hybrid DFT (HSE06) predicts that BaScSn in #129 has an elastic constant C33 of 39.10 GPa, an elastic constant C44 of 15.30 GPa, a Poisson's ratio (Hill average) of 0.286, a longitudinal speed of sound in a polycrystal of 3.420 km/s, a transverse speed of sound in a polycrystal of 1.871 km/s and an elastic Debye temperature of 191.3 K.
DFT (PBEsol) predicts that PdNi₂Sn in #123 has an elastic constant C33 of 248.8 GPa, an elastic constant C44 of 103.4 GPa, a Drude plasma energy (mean over directions) of 1.715 eV, a Drude plasma energy (in the basal plane) of 1.658 eV, a Drude plasma energy (along c) of 1.825 eV and a resistivity times mean free path, ρλ (mean over directions) of 35.19 10⁻¹⁶ Ω m².
DFT (PBEsol) predicts that Zr4C2SbP in P-6m2 has an elastic constant C33 of 295.8 GPa, an elastic constant C44 of 124.7 GPa, a Poisson's ratio (Hill average) of 0.268, a longitudinal speed of sound in a polycrystal of 6.384 km/s, a transverse speed of sound in a polycrystal of 3.592 km/s and an elastic Debye temperature of 468.4 K.
DFT (PBEsol) predicts that Ti₂MoSi in #131 has an elastic constant C33 of 350.6 GPa, an elastic constant C44 of 50.20 GPa, a Poisson's ratio (Hill average) of 0.330, a longitudinal speed of sound in a polycrystal of 6.603 km/s, a transverse speed of sound in a polycrystal of 3.329 km/s and an elastic Debye temperature of 454.4 K.
hybrid DFT (HSE06) predicts that RhNi₃Zn₄ in #123 has an elastic constant C33 of 228.5 GPa, an elastic constant C44 of 112.0 GPa, a Poisson's ratio (Hill average) of 0.295, a longitudinal speed of sound in a polycrystal of 5.357 km/s, a transverse speed of sound in a polycrystal of 2.889 km/s and an elastic Debye temperature of 416.6 K.
GAM gives CaAg₂In in #123 an elastic constant C33 of 42.59 GPa, an elastic constant C44 of 31.22 GPa, a Poisson's ratio (Hill average) of 0.283, a longitudinal speed of sound in a polycrystal of 3.150 km/s, a transverse speed of sound in a polycrystal of 1.732 km/s and an elastic Debye temperature of 197.8 K.
DFT (r2SCAN) predicts that CaAl2SnO6 in R3 has an elastic constant C33 of 271.6 GPa, an elastic constant C44 of 89.70 GPa, a Poisson's ratio (Hill average) of 0.259, a longitudinal speed of sound in a polycrystal of 7.910 km/s, a transverse speed of sound in a polycrystal of 4.514 km/s and an elastic Debye temperature of 686.8 K.
DFT (PBEsol) gives Ti₄AsSiN₂ in #187 an elastic constant C33 of 343.7 GPa, an elastic constant C44 of 161.4 GPa, a Poisson's ratio (Hill average) of 0.267, a longitudinal speed of sound in a polycrystal of 7.801 km/s, a transverse speed of sound in a polycrystal of 4.402 km/s and an elastic Debye temperature of 631.2 K.